formula & symmetry & functional & result \\
\hline
Cs3LaTm2Te6 & C2/m & r2SCAN+rVV10 & nearest neighbours (Tm–Te) 3.07 Å; nearest neighbours (La–Te) 3.21 Å; nearest neighbours (Cs–Te) 3.71 Å \\
AgBi3Se5 & C2/m, no. 12 & r2SCAN+rVV10 & nearest neighbours (Ag–Se) 2.65 Å; nearest neighbours (Bi–Se) 2.73 Å \\
Y2OSe2 & Ibam, no. 72 & r2SCAN & nearest neighbours (Y–O) 2.27 Å; nearest neighbours (Y–Se) 2.85 Å \\
Ti10Ge3Si3 & P-62m & r2SCAN & nearest neighbours (Ti–Ti) 2.54 Å; nearest neighbours (Ti–Si) 2.56 Å; nearest neighbours (Ti–Ge) 2.58 Å \\
TiCrB3 & Cmcm, no. 63 & r2SCAN & nearest neighbours (B–B) 1.73 Å; nearest neighbours (Cr–B) 2.20 Å; nearest neighbours (Ti–B) 2.34 Å \\
BaPt2SnBi & P21/m & r2SCAN+rVV10 & nearest neighbours (Pt–Sn) 2.69 Å; nearest neighbours (Pt–Bi) 2.76 Å; nearest neighbours (Ba–Pt) 3.24 Å \\
Y4Sn2Ge & C2/m, no. 12 & r2SCAN & nearest neighbours (Y–Ge) 2.83 Å; nearest neighbours (Sn–Sn) 3.01 Å \\
Mg3AuGa3Ge2 & P-62m, no. 189 & r2SCAN & nearest neighbours (Ga–Ge) 2.58 Å; nearest neighbours (Au–Ga) 2.68 Å; nearest neighbours (Mg–Au) 2.76 Å \\
La2Rh2AuSi3 & Amm2 & r2SCAN & nearest neighbours (Rh–Si) 2.42 Å; nearest neighbours (Si–Si) 2.47 Å; nearest neighbours (Au–Si) 2.51 Å; nearest neighbours (La–Si) 3.19 Å; nearest neighbours (La–Au) 3.21 Å \\
Ca2Pd5Si3 & Ibam, no. 72 & r2SCAN & nearest neighbours (Pd–Si) 2.35 Å; nearest neighbours (Ca–Pd) 3.09 Å \\
Hf2InN & R3m & r2SCAN & nearest neighbours (Hf–N) 2.23 Å; nearest neighbours (Hf–In) 3.08 Å \\
Tl2CdI2Cl2 & I4/mmm, no. 139 & r2SCAN+rVV10 & nearest neighbours (Cd–Cl) 2.58 Å; nearest neighbours (Cd–I) 2.95 Å; nearest neighbours (Tl–Cl) 3.44 Å \\